First-principles data

According to SCAN, HfTi5Ge4 (P4/m) has a density of states within about 0.2 eV of the Fermi energy of 0.785 states/eV per atom.
At the LDA level, ReFe2Si (Fm-3m) shows a density of states within about 0.2 eV of the Fermi energy of 0.831 states/eV per atom, an avg. Fermi velocity vF of 2.716 10⁵ m/s, a spin polarization near the Fermi level of 60.79 % and a largest atomic spin magnetic moment of 1.119 μ_B.
According to BEEF-vdW, Ti2CoMg (F-43m) (lattice fixed to that of Mn2CoMg) has a density of states within about 0.2 eV of the Fermi energy of 1.173 states/eV per atom, an avg. Fermi velocity vF of 1.935 10⁵ m/s, a spin polarization near the Fermi level of 72.72 % and a largest atomic spin magnetic moment of 0.780 μ_B.
According to BEEF-vdW, Pd3Au2In2 (C2/m) has a density of states within about 0.2 eV of the Fermi energy of 0.325 states/eV per atom.
According to N12, SrAu2Sn2 (P4/nmm) (lattice fixed to that of SrAu2Zn2) (remark: doubtful) has a density of states within about 0.2 eV of the Fermi energy of 0.413 states/eV per atom.
According to OFR2, WMo3VC5 (Amm2) has a density of states within about 0.2 eV of the Fermi energy of 0.389 states/eV per atom.
According to vdW-DF2, MnCu4Hg5 (P4/mmm) (+1.2% biaxial strain parallel to (001)) has a density of states within about 0.2 eV of the Fermi energy of 0.367 states/eV per atom, a spin polarization near the Fermi level of -26.20 % and a largest atomic spin magnetic moment of 3.888 μ_B.
At the v2-sregTM level, LiHf2Cl6 (P-31m) shows a density of states within about 0.2 eV of the Fermi energy of 0.808 states/eV per atom.
At the M06-SX level, HfNb2MoC4 (C2/m) shows a density of states within about 0.2 eV of the Fermi energy of 0.267 states/eV per atom.
At the r²SCAN level, ScInGe (Cmcm) shows a density of states within about 0.2 eV of the Fermi energy of 0.321 states/eV per atom, a G_VRH of 35.31 GPa, a polycrystalline Young's modulus (Hill) of 91.70 GPa, a Poisson's ratio from the Hill-averaged bulk and shear moduli of 0.299, a polycrystalline longitudinal sound velocity of 4.460 km/s and a transverse sound velocity vt of the polycrystalline aggregate of 2.390 km/s.
At the PBEsol+SOC level, MnFe2Si (Fm-3m) shows a density of states within about 0.2 eV of the Fermi energy of 1.003 states/eV per atom, a largest atomic spin magnetic moment of 2.428 μ_B and a largest orbital moment magnitude on any atom of 0.014 μ_B.
At the PBEsol+SOC level, V2Al5Fe (P-4m2) (remark: not the ground state) shows a density of states within about 0.2 eV of the Fermi energy of 0.747 states/eV per atom, a largest atomic spin magnetic moment of 2.043 μ_B and a largest orbital moment magnitude on any atom of 0.058 μ_B.
At the rVV10 level, Ti2ReS3Se3 (Cm) shows a density of states within about 0.2 eV of the Fermi energy of 0.319 states/eV per atom.
According to MS0, HfPSe (Immm) has a density of states within about 0.2 eV of the Fermi energy of 0.144 states/eV per atom.
According to BEEF-vdW, TiTaNiSi3 (Amm2) has a density of states within about 0.2 eV of the Fermi energy of 0.612 states/eV per atom.
According to HISS+SOC, NbW7 (P4/mmm) (at a pressure of 4 GPa) has a density of states within about 0.2 eV of the Fermi energy of 0.221 states/eV per atom.
At the optB88-vdW level, Sc2Al (P63/mmc) (+1% biaxial strain in the (10-10) plane, other dimensions held) shows a density of states within about 0.2 eV of the Fermi energy of 1.383 states/eV per atom.
According to optB86b-vdW, Rh3Li2 (R-3m) (lattice fixed to that of Rh3Ni2) has a density of states within about 0.2 eV of the Fermi energy of 0.786 states/eV per atom.
At the vdW-DF2 level, KPrS2 (R-3m) (remark: doubtful: the cells may be in different spin or electronic states, so their differences needn't come from the stated change) shows a density of states within about 0.2 eV of the Fermi energy of 1.633 states/eV per atom and an avg. Fermi velocity vF of 0.491 10⁵ m/s.
At the PBEsol+SOC level, orthorhombic OsB2 (Pmmn) shows a density of states within about 0.2 eV of the Fermi energy of 0.208 states/eV per atom.
At the r2SCAN+SOC level, CoRhCl6 (R-3) (at a pressure of 6 GPa) (remark: doubtful: the run may have ended in a false, metastable or unconverged electronic or spin state) shows a density of states within about 0.2 eV of the Fermi energy of 0.678 states/eV per atom, a largest atomic spin magnetic moment of 2.588 μ_B and a largest orbital moment magnitude on any atom of 0.078 μ_B.
According to v2-sregTM, FeAuSb4 (P2/m) (+1.5% biaxial strain parallel to (001)) has a density of states within about 0.2 eV of the Fermi energy of 0.519 states/eV per atom.
At the r²SCAN level, Hf2S (P63/mmc) shows a density of states within about 0.2 eV of the Fermi energy of 0.412 states/eV per atom.
At the PBEsol level, PbHgSTe (I-4m2) shows a density of states within about 0.2 eV of the Fermi energy of 0.299 states/eV per atom.
According to PBEsol, MgTi2TaO6 (R3) has a density of states within about 0.2 eV of the Fermi energy of 0.443 states/eV per atom.
At the vdW-DF-C09 level, FeCoNi2 (Pmm2) shows a density of states within about 0.2 eV of the Fermi energy of 0.736 states/eV per atom, a spin polarization near the Fermi level of -52.83 % and a largest atomic spin magnetic moment of 2.654 μ_B.
At the HSE06 level, Mn2Ir4GaAl (P4/mmm) shows a density of states within about 0.2 eV of the Fermi energy of 0.276 states/eV per atom, a spin polarization near the Fermi level of 51.55 % and a largest atomic spin magnetic moment of 4.136 μ_B.
According to r2SCAN+rVV10, Sc6In2ON (P4/mmm) has a density of states within about 0.2 eV of the Fermi energy of 0.554 states/eV per atom.
According to LDA+SOC, MgLa4Ag2Zn (R-3m) has a density of states within about 0.2 eV of the Fermi energy of 1.175 states/eV per atom.
According to r²SCAN, Sr2RhFeSi2 (P-4m2) has a density of states within about 0.2 eV of the Fermi energy of 0.703 states/eV per atom.
According to PBEsol, LaTiCu2Ni2 (P-3m1) has a density of states within about 0.2 eV of the Fermi energy of 0.727 states/eV per atom.
At the LDA level, WIrO4 (Cmmm) (-1% biaxial strain in the (100) plane) shows a density of states within about 0.2 eV of the Fermi energy of 0.255 states/eV per atom, a strain energy per atom of 4.645 meV atom⁻¹ and a mean in-plane stress σ∥ (positive = tensile) of -7.289 GPa.